{"formula": "interstitial H near the interface of amorphous Al2O3 on bixbyite In2O3(001)", "case": "2.1 Å into the amorphous Al2O3 from interface 1, bonded to 1 O at charge +1, bonded to 1 Al at charge -1", "xc": "r²SCAN", "remark": "one site in one model; shallow levels aren't counted", "lowest-energy charge state throughout the gap of In2O3 (bixbyite) [e]": 1}